First-principles data

crystal; space group; functional; result
Ga2 Ti4 Zn5; P2/m, No. 10; r²SCAN; "average Bader volume per Ti atom 12.1 Å^3; average Bader volume per Zn atom 17.1 Å^3; average Bader volume per Ga atom 17.8 Å^3"
Sc4Sb2TeSe; P2/m; r²SCAN; "average Bader volume per Sc atom 12.2 Å^3; average Bader volume per Sb atom 37.7 Å^3; average Bader volume per Te atom 37.4 Å^3; average Bader volume per Se atom 32.3 Å^3"
H2 O6 Se2 Sr1; P1̄, No. 2; r2SCAN+rVV10; "average Bader volume per Sr atom 16.6 Å^3; average Bader volume per H atom 1.6 Å^3; average Bader volume per Se atom 16.6 Å^3; average Bader volume per O atom 15.7 Å^3"
Mn1 Se6 Tl2 Zr2; C2/m, No. 12; r2SCAN+rVV10; "average Bader volume per Tl atom 30.5 Å^3; average Bader volume per Mn atom 12.4 Å^3; average Bader volume per Zr atom 13.4 Å^3; average Bader volume per Se atom 32.2 Å^3"